First-principles data

revPBE predicts that B2 IrZr has a formation energy of -0.80 eV/atom.